Simulation summary

Ca3PbO (Pm-3m), on the lattice of Ba3PbO
functional: MACE-MPA-0 (machine-learned potential)
shear modulus (Hill average): 12.17 GPa
Young's modulus (Hill average): 18.34 GPa
elastic constant C11: 12.78 GPa
elastic constant C12: -0.25 GPa
elastic constant C44: 18.46 GPa
Poisson's ratio (Hill average): -0.246

cubic SnZrO3 (Pm-3m, No. 221), lattice parameters set to PbZrO3 values
functional: DFT (PBEsol)
theoretical smallest direct gap: 1.689 eV

CrTe2, sheet, +0.8% uniaxial strain along a shortest lattice vector
functional: DFT (PBE)
density of states within about 0.2 eV of the Fermi level: 0.584 states/eV per atom
spin polarisation near the Fermi level: 67.42 %
largest spin moment on one atom: 2.691 μB

trigonal CdZn5STe5 (P3m1, No. 156)
functional: HSEsol
theoretical smallest direct gap: 0.999 eV

Ba2AlNbO6 (Fm-3m)
functional: RPBE
lowest optical phonon at the zone centre (negative if imaginary): 132.8 cm⁻¹

Sb2TiAlO6 (Pmm2)
functional: DFT (PBEsol)
magnetic moment: 0.07 μB/atom

hexagonal Mn2IrCoGe2 (P-6m2, No. 187)
functional: DFT (r2SCAN)
theoretical band gap: 0.00 eV

3C-aluminum nitride, +2% biaxial strain in (111), no Poisson relaxation
functional: GW (G0W0 from PBE)
theoretical band gap: 4.53 eV
experiment: unstrained AlN (zinc blende, F-43m): band gap = 5.34 eV (indirect)

trigonal SnReS2Se2 (P3m1, No. 156)
functional: DFT (PBEsol)
density of states at the Fermi level: 0.503 states/eV per atom

hexagonal YPb2 (P6/mmm, No. 191)
functional: revTPSS
remark: doubtful: it includes the strain energy of another functional's geometry
formation energy: -0.25 eV/atom
experiment: YPb2 (phase not stated): formation enthalpy = -111.7 kJ/mol (direct isoperibol calorimetry)

CuAlSiSe4 (I-4), -3% biaxial strain in the (001) plane
functional: DFT (PBE)
energy relative to the unstrained cell: 9.026 meV/atom
mean in-plane stress, positive in tension: -2.217 GPa

orthorhombic Sc2TaNbAg4 (Pmm2, No. 25)
functional: DFT (LDA)
density of states within about 0.2 eV of the Fermi level: 1.107 states/eV per atom